Computed values

We ran r2SCAN on Co5PdCu2O2 [I4/mmm] (remark: doubtful: the cell and its end members may not have kept one structure) and found that its energy of mixing from Pd3CuO and Co3CuO in the Pm-3m structure is -48.54 meV/atom. When CoPd2CuO (cobalt palladium copper oxide) [P4/mmm, tetragonal] is calculated with PBEsol (remark: doubtful: the cell and its end members may not have kept one structure), the energy of mixing from Pd3CuO and Co3CuO in the Pm-3m structure is -31.17 meV/atom.